Simulation summary

Calculations on a (110)-oriented surface of cubic RuSn in P213, No. 198 with DFT (r2SCAN) yield a surface energy of 1.50 J/m².
With r²SCAN+rVV10, we obtain for a (102)-oriented surface of orthorhombic CsNO3 (caesium nitrate) in Pmmn, No. 59 a surface energy of 0.29 J/m².
Calculations on a (101)-oriented surface of orthorhombic TbFeB in Pnma, No. 62 with DFT (r2SCAN) yield a surface energy of 1.35 J/m².
Calculations on the (11-20) surface of YRh3 in P63/mmc with DFT (r2SCAN) yield a surface energy of 2.03 J/m².
With DFT (r2SCAN), we obtain for a (100)-oriented surface of triclinic BaSrCeZrO6 in P-1, No. 2 a surface energy of 1.06 J/m².
Calculations on a (101)-oriented surface of monoclinic Ti4TaC4 in C2/m, No. 12 with DFT (r2SCAN) yield a surface energy of 2.15 J/m².
Calculations on a (01-12)-oriented surface of rhombohedral BaZr(BO3)2 (barium zirconium borate) in R-3c, No. 167 with DFT (r2SCAN) yield a surface energy of 0.85 J/m².
Calculations on the (111) surface of CsCrN2 in Fd-3m with DFT (r2SCAN) yield a surface energy of 0.55 J/m².
Calculations on a (001)-oriented surface of tetragonal Cr5B2P in I4/mcm, No. 140 with DFT (r2SCAN) yield a surface energy of 2.12 J/m².
With DFT (r2SCAN), we obtain for a (210)-oriented surface of cubic TiCu5 in F-43m, No. 216 a surface energy of 1.82 J/m².
Calculations on a (11-22)-oriented surface of hexagonal Tm10In3Sb3 in P-62m, No. 189 with r²SCAN+rVV10 yield a surface energy of 1.30 J/m².
Calculations on a (321)-oriented surface of cubic La4Te3 in I-43d, No. 220 with DFT (r2SCAN) yield a surface energy of 0.79 J/m².
With DFT (r2SCAN), we obtain for a (101)-oriented surface of tetragonal Fe2Pt in I4/mmm, No. 139 a surface energy of 1.96 J/m².
Calculations on a (111)-oriented surface of Cr3Si-type Ti3Hg with DFT (r2SCAN) yield a surface energy of 2.02 J/m².
With r²SCAN+rVV10, we obtain for a (310)-oriented surface of orthorhombic BaZn2O3 in Cmc21, No. 36 a surface energy of 1.07 J/m².
Calculations on a (110)-oriented surface of orthorhombic Y3AlS6 in Cmc21, No. 36 with r²SCAN+rVV10 yield a surface energy of 0.77 J/m².
Calculations on the (211) surface of CuNi4Se8 in F-43m with DFT (r2SCAN) yield a surface energy of 0.50 J/m².
With r²SCAN+U, we obtain for a (100)-oriented surface of olivine manganese(II) orthogermanate a surface energy of 0.81 J/m².
Calculations on a (001)-oriented surface of zincospiroffite (Zn2Te3O8) with DFT (r2SCAN) yield a surface energy of 0.37 J/m².
With DFT (r2SCAN), we obtain for a (211)-oriented surface of tetragonal Ca3Ta2O8 in I41/a, No. 88 a surface energy of 1.01 J/m².
With DFT-PBEsol, we obtain for a (411)-oriented surface of cubic Ba3Ta4O12 in Im-3m, No. 229 a surface energy of 1.24 J/m².
Calculations on a (10-17)-oriented surface of rhombohedral PtAu2Sn4 in R-3m, No. 166 with r²SCAN+rVV10 yield a surface energy of 0.81 J/m².
With DFT (r2SCAN), we obtain for the (001) surface of CsFe2As2 in I4/mmm (remark: may be polar) a surface energy of 0.74 J/m².
Calculations on the (100) surface of ZrMoAl in Amm2 with DFT (r2SCAN) yield a surface energy of 2.02 J/m².